Computed values

At the r2SCAN meta-GGA level, TiHf2C2 (C2/m) shows a mean atomic volume of 14.0 Å³/atom.
According to r2SCAN meta-GGA, a (111)-oriented surface of NaKSe3 (Cmc2_1) (remark: may be polar) has a surface energy γ of 0.27 J/m^2.
At the r2SCAN+rVV10 level, a (11-1)-oriented surface of Ga2Cu2Te3Se (C2) shows a surface energy γ of 0.50 J/m^2.
At the PBEsol+DMFT at 600 K with a fixed double counting level, Mn2Fe5Al (I4/mmm) shows a minimum of the magnetic-ion character at the VBM and at the CBM (DMFT, 0 if gapless or if the gap is set by a wide band) of 0.00 % and a site-averaged persistent magnetic moment μ_Mn in DMFT of 2.78 μ_B.
At the r2SCAN meta-GGA level, Cr2Li2O7 (C2/c) shows an enthalpy of formation of -1.98 eV/atom.
At the DFT (PBEsol) level, Rh4RuHf3 (Pbam) shows a mass density of 13.76 g/cm^3, a decomposition energy (negative if stable) of 27 meV/atom and an electronic DOS g(EF) of 0.55 per eV per atom.
At the G0W0 with the Bethe-Salpeter equation (from r2SCAN) level, Rb3BAs2 (C2/c) shows a lowest direct excitonic transition energy from G₀W₀ and the Bethe–Salpeter equation of 2.46 eV and a computed exciton binding energy included in the optical gap of 0.58 eV.
According to r2SCAN meta-GGA, Co2FeSi (Fm-3m) has a r2SCAN full-QHA average linear CTE at room temperature of 8.4 ×10⁻⁶ K⁻¹ and a percentage of the positive CTE contribution offset by negative-Grüneisen modes at room temperature (r2SCAN) of 0.00 %.
According to r2SCAN+rVV10, the (111) surface of CdBiP (C2) has a surface energy γ of 0.53 J/m^2.
According to DFT-LDA, InMg3 (P6_3/mmc) has a bulk modulus K of 45 GPa.
According to PBEsol+DMFT at 600 K, paramagnetic, VZrO4 (P2/c) has a max. local √⟨m_z²⟩ (DMFT) of 1.54 μ_B, a largest persistent on-site moment along one axis in the paramagnetic DMFT solution of 0.99 μ_B and a computed energy gap of the paramagnetic state from dynamical mean-field theory of 0.56 eV.
According to G0W0 from r2SCAN (with r2SCAN's spin-orbit coupling added), Hg3Tl2Te4 (C2/c) has a computed smallest direct gap from G0W0 with spin-orbit coupling of 1.28 eV and a computed energy difference between the lowest direct and fundamental quasiparticle gaps (G₀W₀ including spin–orbit coupling) of 0.00 eV.
At the r2SCAN+rVV10 level, InCdAgS3 (Cm) shows an enthalpy of formation of -0.61 eV/atom.
At the PBEsol+DMFT at 600 K level, Fe4CdMgO8 (F-43m) shows a DMFT fractional weight of one magnetic ion species in the states at the poorer gap edge of 42 %.
According to r2SCAN meta-GGA, AlSr2O3F (P4/nmm) has an enthalpy of formation of -3.43 eV/atom.
At the r2SCAN+U level, CuZnW2O8 (P-1) (remark: the magnetic order is undecided) shows a maximum on-site magnetic moment of 0.70 μ_B, a saturation magnetic polarisation Js of 0.09 T and a min(E_non-FM) − EFM of -1 meV per magnetic atom.